transition-state theory on HSE06-D3(BJ)//r²SCAN+rVV10 with a ωB97M-V cluster correction run on Cl-terminated Si(100)-(2×1) (one Cl per dimer atom), etch step (*Si)2(*SiCl)SiCl + HF(g) → (*Si)2SiClF + *SiHCl (HF breaking the Si-Si dimer bond), 1.18 nm² slab model (remark: r2SCAN+rVV10 missed its lab check on barriers) finished: log₁₀ of the barrier-crossing rate (s⁻¹ per free site) from the gas phase at 25 °C and 1 Torr = -24.0, log₁₀ of the barrier-crossing rate (s⁻¹ per free site) from the gas phase at 250 °C and 1 Torr = -12.4, log₁₀ of the barrier-crossing rate (s⁻¹ per free site) from the gas phase at 600 °C and 1 Torr = -6.0, base-10 logarithm of the first-order rate constant in s⁻¹ for reaction of the adsorbed reactant at 25 °C = -17.1